First-principles data

Zr4Rh7Ge6 (space group Im-3m) / r2SCAN / volume 16 Å³ per atom
Ta6VPd (space group I4/mmm) / r2SCAN / volume 17 Å³ per atom
Rb2Pu(BO3)2 (space group R-3m) / r²SCAN+U / volume 15 Å³ per atom
spinel Y2MgS4 (space group Fd-3m) / r2SCAN / volume 25 Å³ per atom
BaSrCa2Rh (space group P4/mmm) / r2SCAN / volume 40 Å³ per atom
LaZn2Ga2 (space group P4/nmm) / r2SCAN / volume 19 Å³ per atom
BaMgRh (space group P4/nmm) / r2SCAN / volume 26 Å³ per atom
HfCoNiIn (space group F-43m) / r2SCAN / volume 15 Å³ per atom
TaRh6Pt5 (space group Cmmm) / r2SCAN / volume 15 Å³ per atom
MnPd2Au (space group P4/mmm) / r2SCAN / volume 15 Å³ per atom
CsTl2FeCl5 (space group I4/mcm) / r²SCAN+U+rVV10 / volume 29 Å³ per atom
EuAl2Ge (space group Pnma) / r2SCAN / volume 22 Å³ per atom
BaAuAlGe2 (space group I4mm) / r2SCAN / volume 23 Å³ per atom
Ti3MnCo2 (space group P4/mmm) / r2SCAN / volume 13 Å³ per atom
La2Pt4In3Sn (space group P-4m2) / r2SCAN / volume 23 Å³ per atom
CaEu2Po3 (space group P-3m1) / r²SCAN+rVV10 / volume 36 Å³ per atom
Y6RuTe5 (space group C2/m) / r²SCAN+rVV10 / volume 29 Å³ per atom
Cs3Cu2NpCl9 (space group P-3m1) / r²SCAN+U+rVV10 / volume 28 Å³ per atom
BaSr5Po6 (space group C2/m) / r²SCAN+rVV10 / volume 41 Å³ per atom
ErAlGe (space group Cmcm) / r2SCAN / volume 20 Å³ per atom
Pd2Pt5Sn (space group Pbam) / r2SCAN / volume 16 Å³ per atom
Y2GeSi (space group Pmc21) / r2SCAN / volume 22 Å³ per atom
V5MoCr4 (space group P4/mmm) / r2SCAN / volume 13 Å³ per atom
Ag2Au3Al (space group Cmmm) / r2SCAN / volume 17 Å³ per atom